DFT results

| compound | symmetry | functional | result |
|---|---|---|---|
| Ba3AlAs3 | Cmce | r²SCAN+rVV10 | Ba-projected mean phonon frequency 80 cm^-1; Al-projected mean phonon frequency 282 cm^-1; As-projected mean phonon frequency 127 cm^-1 |
| rock-salt NaCl | Fm-3m | r²SCAN | Na-projected mean phonon frequency 158 cm^-1; Cl-projected mean phonon frequency 140 cm^-1 |
| MgSi16O32 | P2/m | r²SCAN | Mg-projected mean phonon frequency 75 cm^-1; Si-projected mean phonon frequency 611 cm^-1; O-projected mean phonon frequency 538 cm^-1 |
| Sr4PbO5 | I4 | r²SCAN | Sr-projected mean phonon frequency 141 cm^-1; Pb-projected mean phonon frequency 77 cm^-1; O-projected mean phonon frequency 290 cm^-1 |
| Ca2BiZnO5 | Cmc2_1 | r²SCAN | Ca-projected mean phonon frequency 210 cm^-1; Bi-projected mean phonon frequency 120 cm^-1; Zn-projected mean phonon frequency 182 cm^-1; O-projected mean phonon frequency 345 cm^-1 |
| BaCu2GeS4 | P3121 | r²SCAN | Ba-projected mean phonon frequency 93 cm^-1; Cu-projected mean phonon frequency 105 cm^-1; Ge-projected mean phonon frequency 206 cm^-1; S-projected mean phonon frequency 249 cm^-1 |
| MgGa2SnAs4 | I-42m | r²SCAN+rVV10 | Mg-projected mean phonon frequency 264 cm^-1; Ga-projected mean phonon frequency 166 cm^-1; Sn-projected mean phonon frequency 139 cm^-1; As-projected mean phonon frequency 172 cm^-1 |
| InGeS3 | C2/m | r²SCAN+rVV10 | In-projected mean phonon frequency 107 cm^-1; Ge-projected mean phonon frequency 202 cm^-1; S-projected mean phonon frequency 243 cm^-1 |